bare RuAl(110), ordered monolayer of the thiol C6H6S (R-SH → RS* + ½ H2, R = phenyl), 3.99 molecules per nm², 2 per cell by r2SCAN+rVV10 on rev-vdW-DF2 geometries (remark: not checked against measurements; r2SCAN+rVV10's magnetism here may be an artefact; a ring has leant over, and binds through its carbons) → energy change per molecule on reaction of the gas with the uncoated surface (negative if energy is released) -2.74 eV
a-InZnO (In:Zn = 2:1), In atom (bonded to 6 O at 2.13 to 2.27 Å), defect-free, quenched sample 4 by HSE06 on r2SCAN geometries (remark: such values missed their lab check, which had only other elements; a learned potential made the glass) → ¹¹⁵In C_Q 202 MHz
clean (0001) face of Al₂O₃ in the alpha phase, F atom (bonded to Al of the surface) of intact adsorbed SF4, coverage 0.73 per nm² by r2SCAN ΔSCF on r2SCAN+rVV10 geometries (remark: not checked against measurements; partly dissociated, with a bond stretched by over 18%; at best metastable, as a reacted form is lower; less sure, as electrons probably drifted into a level that the hole pulls down) → shift in fluorine 1s binding energy from that of fluorine bonded to sulfur at a distance of 1.66 Å in SF₄ vapour -1.96 eV, final-state (screening) part of the F 1s shift (relative to F bonded to S in gaseous SF4, 1.66 Å from its heavy neighbour) -1.66 eV
Si, Y(Si) center, charge -1, Y relaxed off the site by HSE06 (partly with r2SCAN force constants) + T-matrix (remark: not checked against measurements; from a small supercell, whose images affect the defect strongly; rough, as an atom is too loosely held to be harmonic) → lowest phonon scattering resonance frequency (sharp or broad) from phase-shift analysis 1.1 THz
elementary step MoO₂I₂* → MoOI₂* + O* on CH₃-covered Mo(321) with 7.2 preadsorbed CH₃ per nm², 1.11 nm² cell by RPBE//rev-vdW-DF2 (remark: the layer rearranges into a higher form than its reference, and a lower one may exist; the saddle has no imaginary mode on a rigid slab; the search may have missed a lower arrangement of the layer) → forward activation barrier from the adsorbed reactant 0.71 eV
clean Co(0001) surface, band of the C-C stretch of CH bonded to two C (mixed with the bend of CH bonded to two C and Co; the 4th highest in wavenumber of 4 such; one mode per cell) at the reacting site after the step aniline → NHPh* + H* (aniline dissociates at a bond to H), 0.8 nm² cell by r2SCAN+rVV10 (remark: such values missed their lab check in r2SCAN+rVV10; the product may have lower forms) → wave number (harmonic) 937 cm-1
the transition state of the gas-phase protolysis SiH(N(CH3)2)3 + CH3OH → SiH(N(CH3)2)2(OCH3) + HN(CH3)2, singlet path by ωB97X-D3(BJ) → length of the breaking Si–N bond 1.87 angstrom, bond order (Mayer) of the Si–N bond undergoing cleavage 0.78, length of the breaking H–O bond 1.24 angstrom, bond order (Mayer) of the H–O bond undergoing cleavage 0.45, d(Si–O) of the forming bond 2.16 angstrom, Mayer bond order of the forming Si-O bond 0.45
Si–O bond cleavage in Si(OH)₃-OSiH₃ (a cluster model of SiO₂) by H₃PO₄ in aqueous solution, 4 further explicit waters, etchant at 1 mol/L, associative path by ωB97M-V/C-PCM//B3LYP-D4 (remark: this method missed its lab check) → activation free energy at 25 °C (largest rise from the reactants or any earlier minimum) 75.9 kJ/mol, log10(k_Eyring/s⁻¹) per bond at 25 °C with 1 mol/L etchant -0.5
gaseous Se(SMe)2, name: bis(methanethiolato)selenium by G0W0@ωB97X-D3(BJ)//ωB97X-D3(BJ) → binding energy of occupied level 7 counted down from the HOMO, degenerate levels counted once 15.3 eV, binding energy of occupied level 8 counted down from the HOMO, degenerate levels counted once 18.7 eV
Ga dangling bond (backed by two As and one O) with added OH near the interface of Al2O3 on Ga-terminated GaAs(001), 0.5 Å into the GaAs from interface 2, the lower cation-terminated (001) face of GaAs against Al2O3 by HISS (remark: one site in one model; the site was built around H, so may be tight; a lower structure may be missing; not checked against measurements) → E_B vs. free OH radical, positive if bound, constant charge 0 4.29 eV, binding energy of OH (positive for bound) referenced to the free OH radical, E_F at the valence-band maximum of GaAs 3.25 eV, binding energy (positive if bound) relative to a free OH radical, Fermi level at mid-gap of GaAs 4.06 eV, OH dissociation energy to the free OH radical, Fermi level at the conduction-band edge of GaAs 4.01 eV
amorphous Si2N2O, reaction Si-N + H2S → Si-SH + H-N of one molecule with one Si-N bond, at one 1.73 Å bond picked as typical, with the attacked Si bonded to 1 O and 3 N, and the leaving N to 3 Si at angles of 108° and 111° to the bond by r2SCAN on r2SCAN+rVV10 geometries (remark: the same calculation in r2SCAN+rVV10 missed its lab check on reaction energies; a learned potential made the glass; the attacked bond doesn't fully break) → product-state energy with the free molecule plus empty glass as the zero of energy (negative = more stable) 3.90 eV
SiCl₂ adsorbed on the Si-terminated Mo₃Si(110) surface precovered with 14.8 Si atoms/nm², 1.35 nm² cell by r2SCAN+rVV10//rev-vdW-DF2 (remark: the same calculation in rev-vdW-DF2 missed its lab check on clean surfaces; an adsorbed state may be short-lived; the layer has a lower arrangement that the search missed) → E_ads (negative if bound) -2.22 eV, coverage-induced change in adsorption energy from the clean surface (positive if weaker) 0.45 eV